{"formula": "LiBa2CuAs2", "sg": "P-6m2", "xc": "GGA-PBEsol", "C13 [GPa]": 28.62, "C33 [GPa]": 75.77, "C44 [GPa]": 33.12, "Poisson's ratio (Voigt–Reuss–Hill average)": 0.222, "aggregate compressional wave velocity V_P [km s⁻¹]": 4.115, "S-wave velocity of the polycrystalline material [km s⁻¹]": 2.461}
{"formula": "LaCuGa", "sg": "Imm2", "xc": "HISS", "average DOS within approximately ±0.4 eV of the Fermi level [states/eV per atom]": 0.399}
{"formula": "Mg2BiN3", "sg": "Cmc21", "xc": "r2SCAN meta-GGA", "volume per atom [A^3/atom]": 14.4}
{"formula": "BaYLiAg", "sg": "I4/mmm", "xc": "r2SCAN meta-GGA", "average DOS within approximately ±0.4 eV of the Fermi level [states/eV per atom]": 0.920, "largest normal-mode wavenumber at the simulation cell's Brillouin-zone center [cm⁻¹]": 300.0, "BaYAg2–BaYLi2 mixing energy (P4/mmm endmembers as reference) [meV/atom]": -17.80}